Calculated properties

With DFT (PBE), we obtain for monoclinic VTa₃O₁₀ (Pm, no. 6) a shortest distance from V to its first shell of neighbours of 1.608 Å and a longest distance from V to its first shell of neighbours of 1.761 Å.